{"compound": "Mg6Tl3InGa6", "space_group": "C2", "method": "PBEsol", "mean nearest-neighbour (NN) distance of indium for a coordination number of 12 [Å]": 3.194, "mean nearest-neighbour (NN) distance of thallium for a coordination number of 12 [Å]": 3.202}